DFT results

r²SCAN+rVV10//rev-vdW-DF2 predicts that the reaction Rh(acac)(cod)* → Rh(CH3C(O)CHC(CH2)O)(cod)* + H* on Rh(211) precovered with 5.6 CH3 per nm² (1.78 nm² cell, acac: acetylacetonate, cod: 1,5-cyclooctadiene) (remark: the same calculation in rev-vdW-DF2 missed its lab check on clean surfaces' barriers; the slab's lower magnetic state isn't used) has an activation barrier from the adsorbed reactant of 1.04 eV and an energy of the transition state relative to the gas-phase reactant of -0.58 eV.
rev-vdW-DF2 gives the reaction Ir(Me-amd)(CO)2* → Ir(Me-amd)(CO)* + CO* on Ir(111) precovered with 6.2 CH3 per nm² (1.61 nm² cell, Me-amd: N,N'-dimethylacetamidinate) (remark: this method missed its lab check on clean surfaces' barriers) an activation barrier from the adsorbed reactant of 0.34 eV, an energy of the transition state relative to the gas-phase reactant of -1.45 eV and an energy of the transition state less that on the clean surface, both relative to the gas of 1.87 eV.
r²SCAN+rVV10//rev-vdW-DF2 predicts that SiF₄* dissociation to SiF₃* + F* on the Ru/Si termination of CsCl-type RuSi(110), Si-precovered at 14.4 nm⁻² (in-plane cell area 0.97 nm²) (remark: the same calculation in rev-vdW-DF2 missed its lab check on clean surfaces' barriers) has an activation barrier from the adsorbed reactant of 1.08 eV, an energy of the transition state relative to the gas-phase reactant of 0.81 eV and an energy of the transition state less that on the clean surface, both relative to the gas of 0.15 eV.
r²SCAN+rVV10//rev-vdW-DF2 gives the SiH₂Cl₂* → SiHCl₂* + H* step on RhSi(011) with Si termination, MnP prototype, axes b < a < c, and 8.8 Cl per nm² preadsorbed (in-plane cell area 1.58 nm²) (remark: the same calculation in rev-vdW-DF2 missed its lab check on clean surfaces' barriers) an activation barrier from the adsorbed reactant of 0.90 eV and an energy of the transition state relative to the gas-phase reactant of 0.55 eV.
rev-vdW-DF2 predicts that the reaction MoO2(acac)2* → MoO(acac)2* + O* on Mo(110) precovered with 4.6 O per nm² (1.75 nm² cell, acac: acetylacetonate) (remark: this method missed its lab check on clean surfaces' barriers; the barrier may be too high, as the path starts above the reactants' lowest state; the saddle has no imaginary mode on a rigid slab) has an activation barrier from the adsorbed reactant of 0.57 eV and an energy of the transition state relative to the gas-phase reactant of -4.94 eV.
optB88-vdW//rev-vdW-DF2 gives CH₂CHCH₂* → CH₂CHCH* + H* on the Al-terminated Ni₂Al₃(101̄1) surface (remark: the same calculation in rev-vdW-DF2 missed its lab check) an activation barrier from the adsorbed reactant of 1.33 eV.
optB88-vdW//rev-vdW-DF2 gives the reaction Al(CH3CH(CH2)CH3)2(Cp)* → Al(CH3CH(CH2)CH3)2* + (Cp)* on Al/Ir-terminated IrAl(110) (remark: the same calculation in rev-vdW-DF2 missed its lab check; an adsorbate's ring lies on the surface, and has nearly left its metal) an activation barrier from the adsorbed reactant of 0.20 eV.
r²SCAN+rVV10//rev-vdW-DF2 gives decomposition of adsorbed CH₃OH to adsorbed CH₃ and adsorbed OH on Ru(101̄5) with 8.9 preadsorbed O atoms per nm² (in-plane cell area 1.35 nm²) (remark: the same calculation in rev-vdW-DF2 missed its lab check on clean surfaces' barriers; the search may have missed a lower arrangement of the layer) an activation barrier from the adsorbed reactant of 1.95 eV, an energy of the transition state relative to the gas-phase reactant of 0.64 eV and an energy of the transition state less that on the clean surface, both relative to the gas of 0.60 eV.
optB88-vdW//rev-vdW-DF2 predicts that the elementary step CH₃CHCHC* → CH₃CCHC* + H* at the Al/Ru-terminated (110) surface of RuAl (remark: the same calculation in rev-vdW-DF2 missed its lab check) has an activation barrier from the adsorbed reactant of 0.73 eV.
optB88-vdW//rev-vdW-DF2 gives the reaction Co(CH3N(CH2)CH2CH2N(CH3)CH3)* → Co* + CH3N(CH2)CH2CH2N(CH3)CH3* on Al/Co-terminated CoAl(110) precovered with 2.2 I per nm² (in-plane cell area 0.91 nm²) (remark: the same calculation in rev-vdW-DF2 missed its lab check on clean surfaces' barriers; the barrier may be too high, as the path starts above the reactants' lowest state; only an estimate, as no saddle converged) an activation barrier from the adsorbed reactant of 1.61 eV and a reverse activation barrier from the separately adsorbed products of 1.08 eV.
RPBE//rev-vdW-DF2 gives the reaction AlCl3* → AlCl2* + Cl* on Al/Ni-terminated NiAl(110) precovered with 3.2 PF3 per nm² (0.94 nm² cell) (remark: the reactant is unbound in this method, so this means little) an activation barrier from the adsorbed reactant of 0.23 eV.
RPBE//rev-vdW-DF2 gives the reaction SiI3CH3* → CH3* + SiI3* on Si-terminated HfSi(210) (axes b < c < a) (remark: an adsorbate has partly split; it probably has a faster way to split; only an estimate, as no saddle converged) an activation barrier from the adsorbed reactant of 1.05 eV.
optB88-vdW//rev-vdW-DF2 predicts that Ti(CH₃)Cl₃* → TiCl₃* + CH₃* on TiSi₂(021) (C49, Si-term., a < c < b) (remark: the same calculation in rev-vdW-DF2 missed its lab check; an adsorbed state has a lower form, perhaps behind a barrier; DFT didn't follow the whole path) has an activation barrier from the adsorbed reactant of 0.53 eV.
optB88-vdW//rev-vdW-DF2 predicts that SiH₃Cl* dissociation to SiH₂Cl* + H* on the (110) face of Si-terminated Mo₃Si carrying 3.7 N(CH₃)₂ per nm² (in-plane cell area 1.35 nm²) (remark: the same calculation in rev-vdW-DF2 missed its lab check on clean surfaces' barriers; an adsorbed state may be short-lived; the layer rearranges into a higher form than its reference, and a lower one may exist; the search may have missed a lower arrangement of the layer) has an activation barrier from the adsorbed reactant of 0.32 eV.
optB88-vdW//rev-vdW-DF2 gives the Si₃H₈* → SiH₃SiH₂SiH₂* + H* step on Si-terminated t-WSi₂(112) at a N(CH₃)₂ precoverage of 4.0 nm⁻² (in-plane cell area 1.24 nm²) (remark: the same calculation in rev-vdW-DF2 missed its lab check on clean surfaces' barriers) an activation barrier from the adsorbed reactant of 0.81 eV, a reverse activation barrier from the separately adsorbed products of 1.40 eV, an energy of the transition state relative to the gas-phase reactant of 0.21 eV and an energy of the transition state less that on the clean surface, both relative to the gas of 0.49 eV.
rev-vdW-DF2 predicts that the surface reaction AlClI₂* → AlClI* + I* on aluminum-terminated D023-ZrAl₃(110) (remark: this method missed its lab check; the saddle is mainly another motion than the bond's breaking) has an activation barrier from the adsorbed reactant of 0.02 eV and an energy of the transition state relative to the gas-phase reactant of -2.50 eV.